First-principles data

Sc4Te4Se in C2/m, (101) surface | r²SCAN+rVV10 | E_surf: 0.54 J m⁻²